We ran r2SCAN+rVV10 on C12H9BrN2 (P-1, No. 2) and found that its shortest H–N distance is 1.05 Å, its shortest C–H distance is 1.08 Å, its shortest C–N distance is 1.31 Å, its NN C–C separation is 1.37 Å and its shortest H–Br distance is 2.11 Å.
We ran r2SCAN on NbCoNiZn (F-43m, No. 216) and found that its shortest Co–Zn distance is 2.57 Å, its shortest Nb–Co distance is 2.57 Å and its shortest Nb–Ni distance is 2.57 Å.
We ran r2SCAN on Au8In3Ga2 (C2/m, No. 12) and found that its shortest Au–Ga distance is 2.56 Å and its shortest Au–In distance is 2.81 Å.
When ScPd6Au (P4/mmm, No. 123) is calculated with r2SCAN, the NN Pd–Pd separation is 2.76 Å, the shortest Pd–Au distance is 2.78 Å and the shortest Sc–Pd distance is 2.78 Å.